PBEsol+DMFT run on langasite-type Pb3Mn3P2TeO14, silicon incorporated on the phosphorus sublattice, substitution level 1/4 (remark: not the ground state) finished: largest lasting moment of a d shell in the paramagnet = 4.843 μB, largest instantaneous moment of a d shell = 4.859 μB
PBEsol+DMFT run on lithium ruthenium lead oxide (LiRuPb2O6) (P2_1/c), nitrogen incorporated on the oxygen sublattice (site 3 of 3), substitution level 1/24 finished: largest lasting moment of a d shell in the paramagnet = 1.384 μB, largest instantaneous moment of a d shell = 2.045 μB
PBEsol+DMFT run on Nb2MoGa2 intermetallic (P4/mbm) finished: largest lasting moment of a d shell in the paramagnet = 0.092 μB, largest instantaneous moment of a d shell = 1.774 μB, mass enhancement of the quasiparticles = 1.113
PBEsol+DMFT run on Ba2CoSi2O7 (P-42_1m), copper incorporated on the cobalt sublattice, substitution level 1/4 finished: largest lasting moment of a d shell in the paramagnet = 2.878 μB, largest instantaneous moment of a d shell = 2.900 μB
PBEsol+DMFT run on vanadium nickel selenide (VNi3Se4) (P-43m), manganese incorporated on the vanadium sublattice, substitution level 1/4 finished: largest lasting moment of a d shell in the paramagnet = 1.344 μB, largest instantaneous moment of a d shell = 2.525 μB
PBEsol+DMFT run on VPd3 (Pm-3m) finished: largest lasting moment of a d shell in the paramagnet = 1.631 μB, largest instantaneous moment of a d shell = 2.384 μB
PBEsol+DMFT run on manganese iron gallium nitride (Mn6FeGaN2) (Fm-3m) finished: largest lasting moment of a d shell in the paramagnet = 2.979 μB, largest instantaneous moment of a d shell = 3.298 μB
PBEsol+DMFT run on barium nickel fluoride (Ba2NiF6), (0001)-oriented film, approximately 9 Å thick, indexed in the ordered unit cell, with Ca on the outermost Ba sites finished: largest lasting moment of a d shell in the paramagnet = 1.923 μB, largest instantaneous moment of a d shell = 1.943 μB
PBEsol+DMFT run on nickel vanadium oxide (NiV2O6) (Amm2) finished: largest lasting moment of a d shell in the paramagnet = 1.813 μB, largest instantaneous moment of a d shell = 1.875 μB
PBEsol+DMFT run on Ir3Rh intermetallic (P6_3/mmc) finished: largest lasting moment of a d shell in the paramagnet = 0.100 μB, largest instantaneous moment of a d shell = 1.294 μB, mass enhancement of the quasiparticles = 1.040
PBEsol+DMFT run on Sc3RuGa2Al3 (P31m) finished: largest lasting moment of a d shell in the paramagnet = 0.050 μB, largest instantaneous moment of a d shell = 1.421 μB
PBEsol+DMFT run on wolframite NiWO4, (110) slab, thickness t = 7.1 Å (remark: not the ground state) finished: largest lasting moment of a d shell in the paramagnet = 1.863 μB, largest instantaneous moment of a d shell = 1.906 μB
PBEsol+DMFT run on Sc3Ti3Zn7 intermetallic (R3m) finished: largest lasting moment of a d shell in the paramagnet = 1.232 μB, largest instantaneous moment of a d shell = 2.040 μB, mass enhancement of the quasiparticles = 1.474
PBEsol+DMFT run on CuNi5Se8 (F-43m) finished: largest lasting moment of a d shell in the paramagnet = 0.145 μB, largest instantaneous moment of a d shell = 1.103 μB
PBEsol+DMFT run on Rb2MnBr4 (I4/mmm), Se substituting for Br (next to 1 Mn), 1 in 16 finished: largest lasting moment of a d shell in the paramagnet = 4.849 μB, largest instantaneous moment of a d shell = 4.864 μB
PBEsol+DMFT run on V5B2P (I4/mcm), neutral P vacancy, 32-atom cell finished: largest lasting moment of a d shell in the paramagnet = 0.178 μB, largest instantaneous moment of a d shell = 1.850 μB
PBEsol+DMFT run on nickel bismuth oxide (NiBiO4) (I4_1md) finished: largest lasting moment of a d shell in the paramagnet = 0.828 μB, largest instantaneous moment of a d shell = 1.383 μB
PBEsol+DMFT run on Ru2CoNi (P-6m2), (11-20) surface, 5.2 Å film finished: largest lasting moment of a d shell in the paramagnet = 1.019 μB, largest instantaneous moment of a d shell = 1.721 μB, mass enhancement of the quasiparticles = 1.974
PBEsol+DMFT run on titanium gold nitride (Ti3AuN) (Cmcm), phosphorus incorporated on the nitrogen sublattice, substitution level 1/6 finished: largest lasting moment of a d shell in the paramagnet = 0.162 μB, largest instantaneous moment of a d shell = 1.619 μB
PBEsol+DMFT run on CuSiO3 (Pmma), palladium incorporated on the copper sublattice, substitution level 1/6 (remark: not the ground state) finished: largest lasting moment of a d shell in the paramagnet = 0.863 μB, largest instantaneous moment of a d shell = 0.939 μB
PBEsol+DMFT run on Cu3Au-type CrPt3, silver incorporated on the chromium sublattice, substitution level 1/8 finished: largest lasting moment of a d shell in the paramagnet = 3.616 μB, largest instantaneous moment of a d shell = 3.839 μB
PBEsol+DMFT run on BaRuIrGe2 (I-4m2), (100) surface, 8.5 Å film finished: largest lasting moment of a d shell in the paramagnet = 0.235 μB, largest instantaneous moment of a d shell = 1.468 μB
PBEsol+DMFT run on sodium vanadium fluoride (Na3VF6) (P2_1/c) finished: largest lasting moment of a d shell in the paramagnet = 1.963 μB, largest instantaneous moment of a d shell = 2.081 μB
PBEsol+DMFT run on Fe12AlGa3 intermetallic (Imm2) finished: largest lasting moment of a d shell in the paramagnet = 1.475 μB, largest instantaneous moment of a d shell = 2.188 μB, mass enhancement of the quasiparticles = 3.668
PBEsol+DMFT run on Nb4AuSiC2 (P-6m2), nitrogen incorporated on the carbon sublattice, substitution level 1/8 finished: largest lasting moment of a d shell in the paramagnet = 0.105 μB, largest instantaneous moment of a d shell = 1.694 μB
PBEsol+DMFT run on CrNiP (P-62m) finished: largest lasting moment of a d shell in the paramagnet = 1.128 μB, largest instantaneous moment of a d shell = 2.292 μB
PBEsol+DMFT run on Co2In3 intermetallic (P-3m1) finished: largest lasting moment of a d shell in the paramagnet = 0.403 μB, largest instantaneous moment of a d shell = 1.432 μB, mass enhancement of the quasiparticles = 1.674
PBEsol+DMFT run on manganese nickel selenide (MnNiSe2) (P-3m1), neutral selenium antisite on the nickel site, 36 atoms/cell finished: largest lasting moment of a d shell in the paramagnet = 4.201 μB, largest instantaneous moment of a d shell = 4.279 μB
PBEsol+DMFT run on lead niobium oxide (PbNbO3) (Pm-3m), neutral lead vacancy, 40 atoms/cell finished: largest lasting moment of a d shell in the paramagnet = 0.123 μB, largest instantaneous moment of a d shell = 1.458 μB
PBEsol+DMFT run on SrNi2In2 intermetallic (C2/m), (001) slab, thickness t = 9.6 Å finished: largest lasting moment of a d shell in the paramagnet = 0.076 μB, largest instantaneous moment of a d shell = 0.941 μB, mass enhancement of the quasiparticles = 1.223
PBEsol+DMFT run on RhTeBr (C2/m) finished: largest lasting moment of a d shell in the paramagnet = 0.000 μB, largest instantaneous moment of a d shell = 1.136 μB
PBEsol+DMFT run on lanthanum manganese ruthenium phosphide (LaMnRuP2) (I-4m2), (100) slab, thickness t = 6.0 Å finished: largest lasting moment of a d shell in the paramagnet = 2.585 μB, largest instantaneous moment of a d shell = 2.949 μB